DFT results

## Cs2HgTe (Fm-3m)
r2SCAN+rVV10 results
shear modulus: 7 GPa
Young's modulus: 19 GPa

## NbBiBa₂O₆ (#225)
r2SCAN results
net moment: 0.00 μB per atom

## SnGe₅Si (#5)
r2SCAN results
volume: 23.9 Å³ per atom

## IrSbTe (#31), non-spin-polarized
r2SCAN+rVV10 results
theoretical least direct gap: 1.10 eV